Simulation summary

AlGa2AsSb2 (space group Imm2) ((001) in-plane biaxial strain of -3%, no out-of-plane cell relaxation) was studied in PBE, where its energy relative to the unstrained cell equals 20.87 meV/atom and its mean in-plane stress, positive in tension equals -4.158 GPa.

Within LDA, zinc-blende ZnS (space group F-43m) (-1.2% biaxial strain in the (001) plane) is found to have an energy relative to the unstrained cell of 1.758 meV/atom and a mean in-plane stress, positive in tension of -1.268 GPa.

Within PET-MAD-S 1.6+D3(BJ) (machine-learned potential), ordered CdS0.5Te0.5 (space group R3m) (+3% axial strain along [1-100] at fixed cross-section) is found to have an energy relative to the unstrained cell of 5.797 meV/atom and a uniaxial stress, positive in tension of 2.033 GPa.

Within PET-OMAD-S (machine-learned potential), wurtzite boron nitride ([1-100] axis strained uniaxially by -1.2%) is found to have an energy relative to the unstrained cell of 2.345 meV/atom and a uniaxial stress, positive in tension of -10.54 GPa.

Within PBEsol, LaAlO3 (lanthanum aluminium oxide) (space group Imma) ((001)-plane biaxial strain: +2.4%) is found to have an energy relative to the unstrained cell of 15.04 meV/atom and a mean in-plane stress, positive in tension of 9.186 GPa.

A two-dimensional structure of AlCuPBr (isotropic in-plane strain of -0.5%) was studied in LDA, where its energy relative to the unstrained cell equals 0.254 meV/atom and its mean in-plane stress, positive in tension equals -0.265 N/m.

GaP (gallium monophosphide) ((001)-plane biaxial strain: +1.2%) was studied in GFN1-xTB (tight binding), where its energy relative to the unstrained cell equals 2.104 meV/atom and its mean in-plane stress, positive in tension equals 1.227 GPa.

Within PBEsol, TaNb2VO10 (space group Amm2) (+2% biaxial strain in the (100) plane) is found to have an energy relative to the unstrained cell of 7.850 meV/atom and a mean in-plane stress, positive in tension of 4.035 GPa.

MnFe2Co (space group R-3m) (+1% uniaxial strain along [11-20]) was studied in MACE-MPA-0 (machine-learned potential), where its energy relative to the unstrained cell equals 0.153 meV/atom and its uniaxial stress, positive in tension equals 0.468 GPa.

Within PET-OMat-S (machine-learned potential), GaAl2N3 (gallium aluminum nitride) (space group C222) ((100)-plane biaxial strain: +3%) is found to have an energy relative to the unstrained cell of 16.59 meV/atom and a mean in-plane stress, positive in tension of 7.708 GPa.

Within PET-MAD-S 1.6 (machine-learned potential), Ba2LaCu3O7 (space group Pmmm) (+3% biaxial strain in the (001) plane, other dimensions held) is found to have an energy relative to the unstrained cell of 22.92 meV/atom and a mean in-plane stress, positive in tension of 8.293 GPa.

Within PET-OMat-S (machine-learned potential), KScSn2O6 (potassium scandium tin oxide) (space group Pmm2) ((010)-plane biaxial strain: -1.5%) is found to have an energy relative to the unstrained cell of 3.947 meV/atom and a mean in-plane stress, positive in tension of -3.076 GPa.

Within SevenNet-l3i5 (machine-learned potential), NiAs-type chromium(II) telluride ((11-20)-plane biaxial strain: +2.4%) is found to have an energy relative to the unstrained cell of 5.459 meV/atom and a mean in-plane stress, positive in tension of 1.548 GPa.

Within PBEsol, ordered InP0.25As0.75 (space group R3m) ([11-20] axis strained uniaxially by +1.2%) is found to have an energy relative to the unstrained cell of 0.876 meV/atom and a uniaxial stress, positive in tension of 0.874 GPa.

SnSe (space group Cmcm) (-1.5% uniaxial strain along [100], other dimensions held) was studied in rVV10, where its energy relative to the unstrained cell equals 1.620 meV/atom and its uniaxial stress, positive in tension equals -1.238 GPa.

HfNb2TiO8 (space group Cmm2) (+4.5% biaxial strain in the (010) plane, other dimensions held) was studied in MACE-MPA-0 (machine-learned potential), where its energy relative to the unstrained cell equals 63.05 meV/atom and its mean in-plane stress, positive in tension equals 16.22 GPa.